Computed values

According to r2SCAN, Th5Al16La8Sr3O48 [I-42m, #121] has a mass density of 7.14 g/cc, an energy relative to the most stable decomposition products of 64 meV/atom, a cohesive energy (E_coh) of 6.80 eV atom⁻¹ and a N(EF) of 0.13 per eV per atom.

According to r2SCAN, Sc2BrF5 [P4/mmm] has a compression modulus of 81 GPa.

According to r2SCAN, Mo16W3TaN10 [Imm2, #44] has a volume of 12.1 Å³/atom.

According to r2SCAN, Ag3SbO4 [P4_122, #91] has a mass density of 7.58 g/cc, an energy relative to the most stable decomposition products of 6 meV/atom and a cohesive energy (E_coh) of 3.59 eV atom⁻¹.

At the r2SCAN level, Rh7In3Sn6 [P-31m] shows a mass density of 10.01 g/cc, an energy relative to the most stable decomposition products of 73 meV/atom, a cohesive energy (E_coh) of 4.46 eV atom⁻¹ and a N(EF) of 0.35 per eV per atom.

At the r2SCAN level, Ni2Y2O7 [P-1, #2] shows an elastic shear modulus of 38 GPa and an elastic modulus of 98 GPa.

At the r2SCAN level, the (0001) face of RhGaO3 [R-3, #148] shows a surface energy of 1.09 J m-2.

According to r2SCAN, TaNbS [P4/nmm] has a mass density of 9.57 g/cc, an energy relative to the most stable decomposition products of 90 meV/atom, a cohesive energy (E_coh) of 6.47 eV atom⁻¹ and a N(EF) of 0.64 per eV per atom.

At the r2SCAN level, Al5Ni4 [I4/mmm, #139] shows a magnetic moment of 0.00 Bohr magnetons per atom.

At the r2SCAN+rVV10 level, MoTa2Te2S4 [R-3m, #166] shows a mass density of 7.30 g/cc, an energy relative to the most stable decomposition products of 40 meV/atom, a cohesive energy (E_coh) of 5.33 eV atom⁻¹ and a N(EF) of 0.64 per eV per atom.

According to HSE06+D3, lead sulphide [Pnma, #62] has a magnetic moment of 0.00 Bohr magnetons per atom.

According to r2SCAN, Ni4SrSb2 [I4/mcm, #140] has a formation energy of -0.36 eV atom⁻¹.